Crystal; Symmetry; System; Functional; Remark; Result
monoclinic GaRbP (010); #12; thickness t = 9.9 Å; PBEsol; -; conduction band minimum below the vacuum level 1.99 eV
TaW2MoP4; P3m1; S substituting for P (next to 3 Mo and 3 W), 1 in 16; r2SCAN; -; "unit cell dimension a 3.253 angstrom; cell parameter along the c axis 12.88 angstrom; doped-site bond distance d_avg, averaged over the 6 nearest neighbours 2.458 angstrom; ΔV/V (per-atom volumes) -0.020 %"
hexagonal ZnIrLa; #189; -; PET-OMat-S (machine-learned potential); -; E_f -0.63 eV/atom
tetragonal PbSr3Te4; #123; neutral interstitial strontium, vs. pure elements, 32 atoms/cell; HSE06; doubtful: it includes the strain energy of another functional's geometry; E_f -0.57 eV
ScIn3Al4N8; P3m1; Cd substituting for Al (site 2 of 4), 25% Cd; r2SCAN; -; "unit cell dimension a 3.351 angstrom; cell parameter along the c axis 22.30 angstrom; doped-site bond distance d_avg, averaged over the 4 nearest neighbours 2.218 angstrom; ΔV/V (per-atom volumes) 5.765 %"
orthorhombic Ag2Mg5Ca (010); #71; thickness t = 13.0 Å; mBEEF; -; density of states N(E) averaged over approximately EF ± 0.2 eV 0.538 states/eV per atom
tetragonal VTaO5 (100); #85; thickness t = 10.2 Å; HSE06; doubtful: the cell's symmetry or starting geometry may have kept it from a lower structure; conduction band minimum below the vacuum level 5.45 eV
tetragonal RhRu3Y4; #123; cobalt incorporated on the ruthenium sublattice (site 2 of 3), 1 of 12 replaced; PBEsol; -; ΔE_sub 0.25 eV
Ru3PtAl4; R-3m; neutral Al-on-Ru antisite (8-fold site), 32-atom cell; r2SCAN; -; "mean outward displacement of first-shell atoms from the defect site 0.111 angstrom; largest host-atom relaxation distance 0.117 angstrom"
orthorhombic ordered GaAs0.125Sb0.875; #38; -; HSEsol; -; "calculated largest energy gap near the Fermi level 0.807 eV; calculated E_gap (HOMO-LUMO) 0.807 eV"
orthorhombic CoTi (001); #63; thickness t = 7.9 Å; HSE12; doubtful: it includes the strain energy of another functional's geometry; surface energy σ 2.70 J m-2
tetragonal HfAu (001); #129; thickness t = 18.8 Å; r2SCAN; -; calculated band gap Eg 0.00 eV
trigonal Ni2Pd5Co3; #156; silver incorporated on the nickel sublattice (site 1 of 2), 25% Ag-doped; HSE06; doubtful: the cell isn't fully relaxed; "density of states N(E) averaged over approximately EF ± 0.4 eV 0.475 states/eV per atom; spin polarisation of the electronic states near the Fermi level -49.00 %; net spin magnetization integrated over the cell 17.8 Bohr magnetons; maximum site-projected spin moment 2.351 Bohr magnetons"
rhombohedral Ni2Co3; #166; -; PBEsol; -; "unit cell dimension a 2.447 angstrom; cell parameter along the c axis 30.07 angstrom; density 9.402 g/cm3; mean nearest-neighbour distance 2.446 angstrom; closest atom–atom distance 2.446 angstrom"
tetragonal IrBa2O4; #139; -; SOGGA; -; density of states N(E) averaged over approximately EF ± 0.4 eV 0.494 states/eV per atom
PtCoO2; R-3m; Nb substituting for Co, 1 in 7; PBEsol; doubtful: two programs disagree under PBEsol; ΔE_sub -1.91 eV